Simulation summary

We ran DD-r2SCANH with spin-orbit coupling on Cu2MgSiS4 (I-42m) and found that its Eg^dir − Eg (DD-r2SCANH) is 0.00 eV. When BeCd3Te4 (I-42m) is calculated with DD-r2SCANH with spin-orbit coupling, the Eg^dir − Eg (DD-r2SCANH) is 0.00 eV. We ran DD-r2SCANH with spin-orbit coupling on NaRbO (P4/nmm) and found that its Eg^dir − Eg (DD-r2SCANH) is 0.11 eV. We ran DD-r2SCANH on beta-Si3N4 (P63/m) and found that its Eg^dir − Eg (DD-r2SCANH) is 0.24 eV. We ran DD-r2SCANH on NdK2P5O15 (Cc) (remark: 4f levels left out) and found that its Eg^dir − Eg (DD-r2SCANH) is 0.05 eV. We ran DD-r2SCANH with spin-orbit coupling on CuAu-I ordered InGaAs2 (P-4m2) and found that its Eg^dir − Eg (DD-r2SCANH) is 0.00 eV. When AlN (F-43m) is calculated with DD-r2SCANH, the Eg^dir − Eg (DD-r2SCANH) is 1.03 eV. When Mg4CdS5 (R3m) is calculated with DD-r2SCANH with spin-orbit coupling, the Eg^dir − Eg (DD-r2SCANH) is 0.00 eV. We ran DD-r2SCANH with spin-orbit coupling on SnTi3O8 (P2) and found that its Eg^dir − Eg (DD-r2SCANH) is 0.16 eV. When cubic spinel Al2ZnS4 is calculated with DD-r2SCANH with spin-orbit coupling, the Eg^dir − Eg (DD-r2SCANH) is 0.00 eV. When beta-Li3PO4 is calculated with DD-r2SCANH, the Eg^dir − Eg (DD-r2SCANH) is 0.12 eV. We ran DD-r2SCANH with spin-orbit coupling on SnTi3Y4O14 (R-3m) and found that its Eg^dir − Eg (DD-r2SCANH) is 0.00 eV.